Simulation summary

[r2SCAN+rVV10] clean RuAl(110), F atom (bonded to Al and Ru of the surface) of adsorbed atomic F, adsorption density 1.00 nm⁻²: distance from adsorbate F to the bonded surface Al atom = 1.76 Å, distance from adsorbate F to the bonded surface Ru atom = 2.41 Å, Δz above the uppermost heavy atom of the adsorbate-free surface = 1.5 Å
[r2SCAN+rVV10] AlN(0001), with three F for every four top Al atoms, surface F atom (bonded to Al; level with the adsorbate-free surface's top heavy atom; one of 3 alike) beside intact adsorbed HfCl4, coverage 1.00 per nm² (remark: the slab has an unscreened polarization field; a bond of the surface opens): d(F–Al) = 1.65 Å
[r2SCAN+rVV10] bare Al(111), F atom (bonded to Al of the surface) of reacted WF6 (split into F5W (on Al) and F (on Al)), coverage 0.91 per nm² (remark: other products may be lower): distance from adsorbate F to the bonded surface Al atom = 1.68 Å, Δz above the uppermost heavy atom of the adsorbate-free surface = 2.0 Å
[r2SCAN+rVV10] amorphous Al2O3 with 7.2 OH per nm², F atom (bonded to Al of the surface) of intact adsorbed SF4, coverage 0.90 per nm² (remark: one small patch, and a learned potential made the glass; the surface is metastable, as it has a lower form; partly dissociated, with a bond stretched by over 18%; at best metastable, as a reacted form is lower): distance from adsorbate F to the bonded surface Al atom = 1.83 Å, Δz above the uppermost heavy atom of the adsorbate-free surface = -0.2 Å